Calculated properties

With r2SCAN+rVV10, we obtain for monoclinic SnC (P21/m) a density of 4.86 g/cm³, a formation energy with respect to competing phases of 65 meV per atom, a cohesion energy of 5.52 eV atom⁻¹ and a total density of states (TDOS) at E_F of 0.08 per eV per atom.
Calculations on trigonal Bi2Cu2Se5 (P-3m1) with r2SCAN+rVV10 yield a density of 6.82 g/cm³, a formation energy with respect to competing phases of 62 meV per atom, a cohesion energy of 3.25 eV atom⁻¹ and a total density of states (TDOS) at E_F of 0.50 per eV per atom.